Within r2SCAN+rVV10 shifted to the HSE06 gap, SnK2I2Br2 (space group C2/m) is found to have a refractive index at long wavelengths of 2.04, an electronic permittivity of 4.17, a refractive index at 589 nm of 2.17, a birefringence at long wavelengths of 0.125, a birefringence at 589 nm of 0.196 and a Abbe number of 9.3. bismuthinite (Bi2S3) (space group Pnma) was studied in r2SCAN+rVV10 shifted to the HSE06 gap, where its refractive index at long wavelengths equals 3.43, its electronic permittivity equals 11.7, its refractive index at 589 nm equals 4.15, its birefringence at long wavelengths equals 0.284, its birefringence at 589 nm equals 0.537 and its onset of direct absorption at 1 per μm equals 2.17 eV. As measured, Bi2S3 (Pnma) has an electronic permittivity of 10.9 (orthorhombic). Li4YSbO6 (space group C2) was studied in r2SCAN shifted to the HSE06 gap, where its refractive index at long wavelengths equals 1.80, its electronic permittivity equals 3.23, its refractive index at 589 nm equals 1.82, its birefringence at long wavelengths equals 0.042, its birefringence at 589 nm equals 0.044 and its Abbe number equals 46. ilmenite-type ZnSiO3 was studied in r2SCAN shifted to the HSE06 gap, where its refractive index at long wavelengths equals 1.82, its electronic permittivity equals 3.29, its refractive index at 589 nm equals 1.83, its birefringence at long wavelengths equals 0.020, its birefringence at 589 nm equals 0.022 and its Abbe number equals 71. Experiment gives ZnSiO3 (amorphous) a refractive index of 1.65 (at 589 nm). Within r2SCAN+U shifted to the HSE06 gap, V5La4Si4O22 (space group P-1) is found to have a refractive index at long wavelengths of 2.32, an electronic permittivity of 5.37, a refractive index at 589 nm of 1.73, a birefringence at long wavelengths of 0.542, a birefringence at 589 nm of 0.499 and an onset of direct absorption at 1 per μm of 1.33 eV. KTl2YCl6 (space group P21/c) was studied in r2SCAN shifted to the HSE06 gap + spin-orbit coupling, where its refractive index at long wavelengths equals 1.84, its electronic permittivity equals 3.39, its refractive index at 589 nm equals 1.89, its birefringence at long wavelengths equals 0.022, its birefringence at 589 nm equals 0.024 and its Abbe number equals 26. Within r2SCAN+U shifted to the HSE06 gap, LaTi11O20 (space group P-1) is found to have a refractive index at long wavelengths of 2.67, an electronic permittivity of 7.14, a refractive index at 589 nm of 2.15, a birefringence at long wavelengths of 0.328, a birefringence at 589 nm of 0.573 and an onset of direct absorption at 1 per μm of 1.31 eV. Ga9KFr2 (space group I-4m2) was studied in r2SCAN shifted to the HSE06 gap, where its refractive index at long wavelengths equals 5.14, its electronic permittivity equals 26.4, its refractive index at 589 nm equals 4.79, its birefringence at long wavelengths equals 0.870, its birefringence at 589 nm equals 1.157 and its onset of direct absorption at 1 per μm equals 0.72 eV. Within r2SCAN+rVV10 shifted to the HSE06 gap, C24H24MnN6O8S2 (space group P-1) is found to have a refractive index at long wavelengths of 1.95, an electronic permittivity of 3.82, a refractive index at 589 nm of 2.17, a birefringence at long wavelengths of 0.747, a birefringence at 589 nm of 1.186 and an onset of direct absorption at 1 per μm of 2.49 eV. Within r2SCAN shifted to the HSE06 gap, Au7P10I (space group P-62m) is found to have a refractive index at long wavelengths of 3.58, an electronic permittivity of 12.8, a refractive index at 589 nm of 4.24, a birefringence at long wavelengths of 0.238, a birefringence at 589 nm of 0.771 and an onset of direct absorption at 1 per μm of 1.43 eV. Within r2SCAN+U+rVV10 shifted to the HSE06 gap, Mn3Rb2Br8 (space group R-3m) is found to have a refractive index at long wavelengths of 1.78, an electronic permittivity of 3.15, a refractive index at 589 nm of 1.81, a birefringence at long wavelengths of 0.010, a birefringence at 589 nm of 0.012 and a Abbe number of 32. CeSrTlCl6 (space group P-31c) was studied in r2SCAN+U shifted to the HSE06 gap, where its refractive index at long wavelengths equals 1.61, its electronic permittivity equals 2.60, its refractive index at 589 nm equals 1.63, its birefringence at long wavelengths equals 0.024, its birefringence at 589 nm equals 0.025 and its Abbe number equals 53. Mg3As2 (space group R-3c) was studied in r2SCAN shifted to the HSE06 gap, where its refractive index at long wavelengths equals 2.88, its electronic permittivity equals 8.32, its refractive index at 589 nm equals 3.34, its birefringence at long wavelengths equals 0.019, its birefringence at 589 nm equals 0.052 and its onset of direct absorption at 1 per μm equals 2.03 eV. Within r2SCAN shifted to the HSE06 gap, Sr6Nb2O11 (space group P1) is found to have a refractive index at long wavelengths of 1.93, an electronic permittivity of 3.72, a refractive index at 589 nm of 1.97, a birefringence at long wavelengths of 0.019, a birefringence at 589 nm of 0.019 and a Abbe number of 34. Tl3TeCl7 (space group Cm) was studied in r2SCAN+rVV10 shifted to the HSE06 gap, where its refractive index at long wavelengths equals 2.13, its electronic permittivity equals 4.52, its refractive index at 589 nm equals 2.27, its birefringence at long wavelengths equals 0.086, its birefringence at 589 nm equals 0.138 and its Abbe number equals 9.0. Te (space group R-3) was studied in r2SCAN+rVV10 shifted to the HSE06 gap, where its refractive index at long wavelengths equals 5.35, its electronic permittivity equals 28.6, its refractive index at 589 nm equals 4.85, its birefringence at long wavelengths equals 1.536, its birefringence at 589 nm equals 1.009 and its onset of direct absorption at 1 per μm equals 1.03 eV. Measurements on Te (P3121) find an electronic permittivity of 38 (along c, 298 K) and a size of the birefringence of 1.45 (single crystal). Measurements on Te (trigonal, P3121) find a refractive index of 4.8 (polycrystal, extrapolated to infinite wavelength). Within r2SCAN shifted to the HSE06 gap, Ta2S3 (space group P6322) is found to have a refractive index at long wavelengths of 3.94, an electronic permittivity of 15.5, a refractive index at 589 nm of 4.44, a birefringence at long wavelengths of 0.046, a birefringence at 589 nm of 0.410 and an onset of direct absorption at 1 per μm of 1.02 eV. Within r2SCAN+rVV10 shifted to the HSE06 gap, NaCs2As7 (space group P21/c) is found to have a refractive index at long wavelengths of 2.60, an electronic permittivity of 6.78, a refractive index at 589 nm of 3.04, a birefringence at long wavelengths of 0.047, a birefringence at 589 nm of 0.054 and an onset of direct absorption at 1 per μm of 2.27 eV. Fe3B2O6 (space group Pnnm) was studied in r2SCAN+U shifted to the HSE06 gap, where its refractive index at long wavelengths equals 1.85, its electronic permittivity equals 3.42, its refractive index at 589 nm equals 1.88, its birefringence at long wavelengths equals 0.030, its birefringence at 589 nm equals 0.030 and its Abbe number equals 39. TcBaO4I (space group C2/m) was studied in r2SCAN+rVV10 shifted to the HSE06 gap, where its refractive index at long wavelengths equals 2.11, its electronic permittivity equals 4.43, its refractive index at 589 nm equals 2.42, its birefringence at long wavelengths equals 0.084, its birefringence at 589 nm equals 0.632 and its onset of direct absorption at 1 per μm equals 1.31 eV. C12H11FO4S (space group P-1) was studied in r2SCAN+rVV10 shifted to the HSE06 gap, where its refractive index at long wavelengths equals 1.70, its electronic permittivity equals 2.90, its refractive index at 589 nm equals 1.74, its birefringence at long wavelengths equals 0.262, its birefringence at 589 nm equals 0.303 and its Abbe number equals 25. Within r2SCAN+rVV10 shifted to the HSE06 gap, La2S3 (space group R-3c) is found to have a refractive index at long wavelengths of 2.33, an electronic permittivity of 5.41, a refractive index at 589 nm of 2.45, a birefringence at long wavelengths of 0.049, a birefringence at 589 nm of 0.055 and a Abbe number of 14. In the lab, La2S3 (γ, Th3P4-defect structure, I-43d) shows a refractive index of 2.8 (at 550 nm) and an electronic permittivity of 7. Within r2SCAN+U shifted to the HSE06 gap, GeVO4 (space group Cmmm) is found to have a refractive index at long wavelengths of 2.28, an electronic permittivity of 5.21, a refractive index at 589 nm of 2.38, a birefringence at long wavelengths of 0.173, a birefringence at 589 nm of 0.197 and a Abbe number of 15. Within r2SCAN+U shifted to the HSE06 gap, NiTi4O20P4 (space group P21/c) is found to have a refractive index at long wavelengths of 1.92, an electronic permittivity of 3.67, a refractive index at 589 nm of 1.99, a birefringence at long wavelengths of 0.113, a birefringence at 589 nm of 0.125 and an onset of direct absorption at 1 per μm of 2.62 eV. Within r2SCAN+rVV10 shifted to the HSE06 gap, CaDyCuTe3 (space group P21/m) is found to have a refractive index at long wavelengths of 2.87, an electronic permittivity of 8.23, a refractive index at 589 nm of 3.34, a birefringence at long wavelengths of 0.123, a birefringence at 589 nm of 0.338 and an onset of direct absorption at 1 per μm of 1.93 eV. FrAlN4H8 (space group P4/n) was studied in r2SCAN+rVV10 shifted to the HSE06 gap, where its refractive index at long wavelengths equals 1.68, its electronic permittivity equals 2.83, its refractive index at 589 nm equals 1.71, its birefringence at long wavelengths equals 0.025, its birefringence at 589 nm equals 0.030 and its Abbe number equals 43. C4H10O2SSn (space group Pnma) was studied in r2SCAN+rVV10 shifted to the HSE06 gap, where its refractive index at long wavelengths equals 1.68, its electronic permittivity equals 2.83, its refractive index at 589 nm equals 1.71, its birefringence at long wavelengths equals 0.043, its birefringence at 589 nm equals 0.043 and its Abbe number equals 39. Within r2SCAN shifted to the HSE06 gap, DyPm3O6 (space group R-3) is found to have a refractive index at long wavelengths of 1.93, an electronic permittivity of 3.72, a refractive index at 589 nm of 1.96, a birefringence at long wavelengths of 0.001, a birefringence at 589 nm of 0.001 and a Abbe number of 41. ScPSe3S (space group P-1) was studied in r2SCAN+rVV10 shifted to the HSE06 gap, where its refractive index at long wavelengths equals 2.61, its electronic permittivity equals 6.80, its refractive index at 589 nm equals 2.87, its birefringence at long wavelengths equals 0.295, its birefringence at 589 nm equals 0.446 and its onset of direct absorption at 1 per μm equals 2.25 eV. Within r2SCAN+U shifted to the HSE06 gap, Na3UI2Br6 (space group C2/m) is found to have a refractive index at long wavelengths of 2.02, an electronic permittivity of 4.10, a refractive index at 589 nm of 1.92, a birefringence at long wavelengths of 0.120, a birefringence at 589 nm of 0.825 and an onset of direct absorption at 1 per μm of 1.61 eV. La3NiSiS7 (space group P1) was studied in r2SCAN shifted to the HSE06 gap, where its refractive index at long wavelengths equals 2.40, its electronic permittivity equals 5.78, its refractive index at 589 nm equals 2.60, its birefringence at long wavelengths equals 0.031, its birefringence at 589 nm equals 0.165 and its onset of direct absorption at 1 per μm equals 2.23 eV. Within r2SCAN+rVV10 shifted to the HSE06 gap, PaCa2Cs3Te6 (space group C2/m) is found to have a refractive index at long wavelengths of 2.34, an electronic permittivity of 5.49, a refractive index at 589 nm of 2.60, a birefringence at long wavelengths of 0.062, a birefringence at 589 nm of 0.131 and an onset of direct absorption at 1 per μm of 2.47 eV.